Relaxed structures from a DFT study of W substituting for Al at the Σ7 (321)[-111] symmetric tilt grain boundary in CsCl-type NiAl

They can include metastable forms and reference structures, such as a clean host or a free molecule. Learned potentials proposed many of the starting structures, and made any amorphous part.

A bicrystal and its third vector (Al101Ni102W), relaxed in r2SCAN:
204
Lattice="8.267 -6.1864 0.0095 6.6136 6.1864 -0.0012 0.0148 -0.0209 26.5032" pbc="T T T"
Ni 4.89 -1.068 0.622
Ni 9.851 -1.066 0.633
Al 2.413 -1.021 0.625
Al 7.376 -1.024 0.626
Al 12.335 -1.021 0.633
Ni 6.543 5.121 0.623
Al 7.396 -4.945 1.093
Al 4.09 1.242 1.084
Al 9.051 1.24 1.084
Ni 1.607 1.286 1.197
Ni 6.567 1.286 1.188
Ni 11.526 1.286 1.194
Ni 6.434 -2.781 2.076
Ni 11.396 -2.78 2.09
Al 3.997 -2.745 2.139
Al 8.961 -2.744 2.145
Al 5.651 3.443 2.143
Ni 8.087 3.404 2.073
Al 0.764 -0.503 2.801
Ni 3.261 -0.47 2.776
Al 5.726 -0.5 2.799
Ni 8.224 -0.472 2.777
Al 10.688 -0.502 2.811
Ni 13.181 -0.473 2.784
Ni 8.141 -4.512 3.531
Ni 4.835 1.675 3.527
Ni 9.793 1.676 3.527
Al 2.368 1.67 3.559
Al 7.327 1.67 3.556
Al 12.288 1.67 3.557
Al 7.343 -2.287 4.321
Al 12.308 -2.286 4.342
Al 8.996 3.898 4.32
Ni 4.871 -2.292 4.367
Ni 9.843 -2.296 4.384
Ni 6.533 3.887 4.371
Ni 1.57 -0.086 5.075
Al 4.051 -0.08 5.093
Ni 6.535 -0.085 5.074
Al 9.014 -0.082 5.095
Ni 11.494 -0.083 5.085
Al 13.969 -0.086 5.102
Ni 6.53 -4.064 5.85
Al 9.002 -4.077 5.874
Ni 3.213 2.126 5.858
Al 5.693 2.113 5.862
Ni 8.18 2.124 5.857
Al 10.658 2.11 5.86
Ni 3.249 -1.875 6.617
Al 5.72 -1.853 6.636
Ni 8.21 -1.87 6.61
Ni 4.912 4.321 6.642
Al 7.374 4.331 6.639
Al 10.689 -1.841 6.666
Al 2.371 0.355 7.345
Al 7.325 0.357 7.344
Ni 8.151 -5.859 7.399
Ni 4.834 0.344 7.395
Ni 9.783 0.355 7.402
Al 12.287 0.356 7.352
Al 7.353 -3.631 8.141
Al 4.045 2.562 8.14
Ni 4.878 -3.59 8.193
Ni 9.834 -3.584 8.198
Ni 6.532 2.6 8.199
Al 9.013 2.564 8.154
Ni 6.615 -1.423 8.908
Ni 8.269 4.76 8.902
Al 4.09 -1.395 8.967
Al 9.055 -1.39 8.957
Ni 11.614 -1.42 8.977
Al 5.746 4.801 9.022
Al 8.975 -5.449 9.636
Al 5.66 0.718 9.629
Al 10.621 0.723 9.637
Ni 3.127 0.793 9.597
Ni 8.081 0.797 9.59
Ni 13.025 0.791 9.606
Ni 8.228 -3.158 10.398
Ni 4.88 2.985 10.415
Ni 9.872 3.045 10.429
Al 5.736 -3.052 10.479
Al 10.697 -3.036 10.507
Al 7.377 3.147 10.507
Al 2.486 -1.016 11.404
Al 7.484 -1.028 11.395
W 12.527 -0.996 11.594
Al 7.417 -4.948 11.715
Al 4.078 1.168 11.736
Ni 6.578 1.221 11.72
Al 9.035 1.203 11.72
Ni 1.617 1.252 11.729
Ni 11.517 1.253 11.726
Ni 5.091 -0.966 11.889
Ni 10.096 -0.935 11.966
Ni 6.724 5.274 12.133
Ni 6.627 -2.967 12.793
Ni 11.573 -3.001 12.806
Al 4.095 -2.936 12.781
Al 9.05 -2.944 12.771
Al 5.767 3.165 12.774
Ni 8.288 3.208 12.814
Ni 8.353 -5.128 13.88
Al 2.546 0.968 13.873
Ni 5.042 1.006 13.875
Al 7.515 0.995 13.872
Ni 10 1.038 13.865
Al 12.483 0.968 13.85
Al 5.848 -1.274 14.361
Al 10.82 -1.262 14.368
Ni 13.296 -1.329 14.354
Al 7.517 4.902 14.429
Ni 3.375 -1.313 14.487
Ni 8.332 -1.299 14.474
Ni 6.803 -3.452 15.314
Ni 3.498 2.738 15.32
Ni 8.461 2.743 15.338
Al 9.247 -3.469 15.401
Al 5.934 2.7 15.399
Al 10.898 2.71 15.392
Ni 1.713 0.443 16.048
Ni 6.684 0.438 16.035
Ni 11.638 0.461 16.032
Al 14.126 0.47 16.047
Al 4.211 0.472 16.063
Al 9.176 0.48 16.056
Al 2.602 -1.705 16.831
Ni 5.099 -1.71 16.791
Al 7.566 -1.712 16.813
Ni 10.065 -1.7 16.782
Al 12.525 -1.7 16.797
Ni 6.733 4.482 16.784
Al 5.904 -3.926 17.579
Ni 8.37 -3.929 17.618
Al 2.597 2.259 17.576
Ni 5.06 2.269 17.622
Al 7.552 2.258 17.584
Ni 10.016 2.271 17.632
Ni 8.364 0.048 18.328
Ni 13.319 0.049 18.32
Ni 3.406 0.051 18.34
Al 10.846 0.051 18.346
Al 0.924 0.044 18.355
Al 5.888 0.052 18.351
Ni 6.721 -2.157 19.118
Ni 11.678 -2.156 19.116
Al 4.246 -2.144 19.126
Al 9.204 -2.147 19.115
Al 5.895 4.042 19.121
Ni 8.379 4.022 19.134
Al 7.529 -4.373 19.89
Ni 9.999 -4.35 19.876
Al 4.222 1.821 19.896
Ni 6.695 1.837 19.878
Al 9.182 1.812 19.899
Ni 11.655 1.835 19.865
Al 2.613 -0.386 20.613
Al 7.573 -0.389 20.608
Al 12.534 -0.39 20.612
Ni 5.105 -0.372 20.66
Ni 10.068 -0.382 20.665
Ni 6.764 5.805 20.664
Al 5.894 -2.595 21.405
Ni 8.374 -2.636 21.45
Al 10.856 -2.596 21.412
Al 7.547 3.59 21.415
Ni 5.07 3.553 21.455
Ni 10.027 3.55 21.454
Ni 6.636 -4.795 22.164
Al 9.16 -4.827 22.234
Ni 3.334 1.391 22.177
Al 5.852 1.357 22.234
Ni 8.291 1.388 22.175
Al 10.812 1.357 22.226
Ni 1.863 -0.814 22.865
Al 4.285 -0.767 22.894
Ni 6.823 -0.821 22.86
Al 9.245 -0.768 22.892
Ni 11.783 -0.816 22.867
Al 5.937 5.427 22.896
Al 7.508 -3.17 23.745
Ni 5.022 -3.064 23.669
Ni 9.983 -3.065 23.68
Al 4.198 3.024 23.745
Al 9.16 3.022 23.745
Ni 6.674 3.12 23.676
Al 2.467 0.982 24.681
Al 7.43 0.98 24.678
Al 12.394 0.981 24.671
Ni 3.379 -1.287 24.988
Ni 8.34 -1.289 24.987
Ni 13.298 -1.289 24.995
Al 5.867 -1.241 24.985
Al 10.827 -1.239 24.993
Al 7.518 4.946 24.985
Ni 4.866 0.916 25.12
Ni 9.826 0.914 25.123
Ni 8.172 -5.275 25.152
Al 9.152 -3.281 26.032
Al 5.843 2.904 26.023
Al 10.806 2.901 26.018
Ni 6.623 -3.253 26.054
Ni 3.315 2.938 26.055
Ni 8.276 2.935 26.053
